Simulation summary

With r²SCAN, we obtain for the (011) facet of orthorhombic Hf1 O4 Sr2 [#55] a surface energy per unit area of 1.03 J m⁻².
Calculations on the (10-1) facet of beta-SO3 with r2SCAN+rVV10 yield a surface energy per unit area of 0.14 J m⁻².
With r2SCAN+rVV10, we obtain for the (103) facet of tetragonal ordered Mg0.5Cd0.5SnP2 [#82] (remark: may be polar) a surface energy per unit area of 0.96 J m⁻².
With r2SCAN+rVV10, we obtain for the (100) surface of CuAu-ordered GaAlAs2 [P-4m2] a surface energy per unit area of 0.92 J m⁻².
Calculations on the (21-31) surface of Au3AsS3 [R3c] with r2SCAN+rVV10 (remark: may be polar) yield a surface energy per unit area of 0.56 J m⁻².
With r²SCAN, we obtain for the (10-1) facet of monoclinic Ca5 Ge2 N6 [#12] (remark: perhaps lowered by a distortion) a surface energy per unit area of 1.02 J m⁻².
Calculations on the (001) facet of monoclinic Ac4 C1 I1 Ir1 Se1 [#12] with r²SCAN yield a surface energy per unit area of 0.31 J m⁻².
Calculations on the (21-30) surface of Mg3N2 [P63/mmc] with r²SCAN yield a surface energy per unit area of 1.48 J m⁻².
Calculations on the (310) facet of cubic Bi1 Co1 Th1 [#216] (no spin) with r²SCAN yield a surface energy per unit area of 1.15 J m⁻².
Calculations on the (10-10) facet of trigonal As8 Ga2 Mn6 Na3 V1 [#164] with r²SCAN yield a surface energy per unit area of 0.65 J m⁻².
With r²SCAN, we obtain for the (112) facet of orthorhombic Ag3 Au4 Pd5 [#25] a surface energy per unit area of 1.30 J m⁻².
Calculations on the (111) facet of orthorhombic Ge5 Nb19 [#47] with r²SCAN yield a surface energy per unit area of 2.30 J m⁻².
With r²SCAN, we obtain for the (001) surface of Ag2ZnI4 [I-4] (another cut) a surface energy per unit area of 0.23 J m⁻².
Calculations on the (0001) facet of trigonal ordered TiSe0.5S1.5 [#164] with r2SCAN+rVV10 yield a surface energy per unit area of 0.18 J m⁻².
Calculations on the (211) facet of cubic Hg [#229] with r²SCAN yield a surface energy per unit area of 0.23 J m⁻².
With r²SCAN, we obtain for the (11-22) surface of WCrSi4 [P6422] (no spin) a surface energy per unit area of 2.07 J m⁻².